{"compound": "AlP (F-43m) with C on 1.56% of the P sites (3.8×10²⁰ cm⁻³)", "system": "periodic array of neutral dopants, at the undoped r2SCAN lattice, no spin-orbit coupling", "method": "LAK on r2SCAN geometries", "remark": "the same calculation in HSE06 missed its lab check", "optical hole mass with EF shifted rigidly in the undoped host bands to give the same hole count [mₑ]": 0.660, "unscreened intraband plasma energy ħω_p of the dopant-free host with the Fermi level rigidly shifted to the same hole density [eV]": 0.891}
{"compound": "HfO2/SiO2 gate stack on Si0.75Ge0.25(001) biaxially strained to Si", "system": "Si atom (bonded to 3 Si at 2.36 to 2.39 Å and 1 Ge at 2.48 Å; 3.7 Å from the defect's centre; 7.4 Å into the Si0.75Ge0.25 from the Si0.75Ge0.25/SiO2 interface at the channel's upper face) at a Si vacancy (charge -1; spin moment 1 μB; 7.3 Å into the Si0.75Ge0.25 from the Si0.75Ge0.25/SiO2 interface at the channel's upper face) in a stack", "method": "PBEsol ΔSCF on HSE06 geometries", "remark": "atoms' shifts narrowly missed their lab check; one small model of the interface; the alloy is an ordered stand-in; the frozen core made Si's shifts 12% too large in test molecules", "initial-state contribution to the Si 2p core-level shift relative to the mean line position inside defect-free Si0.75Ge0.25 [eV]": -0.25, "final-state contribution to the Si 2p binding-energy shift relative to the mean line inside defect-free Si0.75Ge0.25 [eV]": -0.09}